Computed values

Nb2PtCo3 [R-3m, #166], +2% uniaxial strain along [1-100] / DFT-r2SCAN / volume: 13.6 A^3/atom
FePd3Au [Cmcm, #63], on the lattice of FePd3Cu / r2SCAN+rVV10 / mean density of states in a window of roughly ±0.2 eV centred on EF: 0.463 states/eV per atom / spin polarization ratio near the Fermi energy: -42.52 % / maximum local spin moment: 3.478 μ_B
HfSnO4 [C2/m] / DFT-r2SCAN / ΔEf: -2.80 eV per atom
AgCu2MnSe4 [Aem2, #39] / DFT-HSE06 / maximum local spin moment: 4.118 μ_B